Calculated properties

Al<sub>5</sub>Sb<sub>4</sub>P in #160 by r2SCAN+rVV10 => magnetization M 0.0 Bohr magnetons per atom
Zn<sub>4</sub>Si<sub>10</sub>O<sub>23</sub>F<sub>2</sub> in #1 by r2SCAN meta-GGA => G-modulus 27 GPa, elastic modulus 66 GPa
TmRe2 in P63/mmc by r2SCAN meta-GGA => enthalpy of formation -0.3 eV atom⁻¹
Cs6TlGaSb4 in Cm by r2SCAN meta-GGA => ρ 4.24 g/cm^3, energy above the convex hull of competing phases 29 meV atom⁻¹, cohesive energy 2.13 eV atom⁻¹
Mg<sub>2</sub>Pd(0001) in #180 by r2SCAN meta-GGA => γ<sub>surf</sub> 0.9 J/m^2
CdSn<sub>2</sub>I<sub>6</sub> in #12 by r2SCAN+rVV10 => average volume per atom 39 A^3/atom
ZrRhCuSn in #216 by r2SCAN+rVV10 => magnetization M 0.0 Bohr magnetons per atom
Na<sub>2</sub>CrO<sub>2</sub> in #164 by r2SCAN, for the best-conducting or the mean polarisation => interband onset energy (interband ε₂ = 1, best-conducting or average polarisation) 0.60 eV, lowest plasmon energy for the most conductive or the average polarisation 2.25 eV
PbTiMoO<sub>6</sub> in #143 by r2SCANh => average volume per atom 14 A^3/atom
LiAlSnS<sub>4</sub> in #82 by time-dependent r2SCAN => TDDFT principal electron energy-loss peak position 18.0 eV
In4GaN5 in Pna21 by r2SCAN+rVV10 => ρ 6.84 g/cm^3, energy above the convex hull of competing phases 12 meV atom⁻¹, cohesive energy 3.99 eV atom⁻¹
NaBaTiNbO<sub>6</sub> in #160 by at 0 K, r2SCAN+rVV10 => maximum clamped Pockels coefficient r^S 57.05 pm/V, n³r^S in the optimum orientation 668.6 pm/V, max. n³r^S/ε (ε parallel to the field) 11.22 pm/V
YRu2GeC in Cmcm by DFT (PBEsol) => ρ 8.18 g/cm^3, energy above the convex hull of competing phases -1 meV atom⁻¹, N(E<sub>F</sub>) 0.49 per eV per atom
Mn<sub>3</sub>Ni<sub>2</sub>Zn in #123 by r2SCAN meta-GGA => bulk modulus K 128 GPa
Cu<sub>3</sub>Cd<sub>2</sub>Zn in #194 by r2SCAN meta-GGA => ρ 9.11 g/cm^3, energy above the convex hull of competing phases -3 meV atom⁻¹, cohesive energy 2.60 eV atom⁻¹, N(E<sub>F</sub>) 0.25 per eV per atom
AuAlO<sub>2</sub> in #131 by r2SCAN+rVV10 => average volume per atom 14 A^3/atom
InSI in #62 by HSE06+D3 => highest zone-centre vibrational wavenumber from HSE06, excluding the LO shift 306 cm⁻¹, relative contribution of the most intense peak to the total infrared intensity at the HSE06 level 55 %, IR intensity of the strongest mode (HSE06) 278 km/mol per formula unit, volume-normalised total infrared band strength at the HSE06 level 5.09 km/mol per Å³, strongest IR-active phonon frequency from the HSE06 hybrid functional 264 cm⁻¹
NbGaSi(113) in #43 by r2SCAN meta-GGA => γ<sub>surf</sub> 1.9 J/m^2
Lu2Sc2SiBiTe2 in R-3m by r2SCAN meta-GGA => bulk modulus K 64 GPa
V<sub>2</sub>Rh<sub>2</sub>Ge<sub>9</sub> in #44 by HSE06 hybrid DFT => calculated energy gap 0.7 eV
GeSiAs2 in Cm by r2SCAN meta-GGA => enthalpy of formation -0.1 eV atom⁻¹
ScNb<sub>2</sub>GeC in #63, spin-orbit: if heavy by r2SCAN meta-GGA => line resistivity at 8 nm linewidth and 300 K (square cross-section, r2SCAN with any spin-orbit coupling correction) 32.1 micro-ohm cm
BaMn<sub>2</sub>Te<sub>6</sub> in #139 by r2SCAN+rVV10, for the best-conducting or the mean polarisation => lowest plasmon energy for the most conductive or the average polarisation 2.38 eV
Mo<sub>2</sub>Be<sub>2</sub>C<sub>3</sub> in #194 by r2SCAN meta-GGA => average volume per atom 9 A^3/atom